Simulation summary

Formula  Space group  Theory  DOS within ~0.4 eV of EF [states/eV per atom]
Hf2Ti2P5  C2/m  DFT (LDA)  0.407
Cu3O12Ti4  Im-3  HISS  0.282